Calculated properties

With HSE06 on r²SCAN geometries, we obtain for a Ga atom (bonded to 5 O; 3.76 Å from the defect) at an O vacancy holding one H (charge -1; as H on metal; the missing O was bonded to 2 In and 1 Ga; nearest metals In at 1.9 Å, In at 1.9 Å, Ga at 1.9 Å, In at 3.3 Å and Ga at 3.5 Å) in non-crystalline In-Ga oxide of metal composition In:Ga = 1:2 (remark: such values missed their lab check; a learned potential made the glass; metals trap two of the electrons, and in HSE06 such forms are almost never as stable as charge +1) a quadrupole interaction constant C_Q of the ⁷¹Ga nucleus of 22.0 MHz.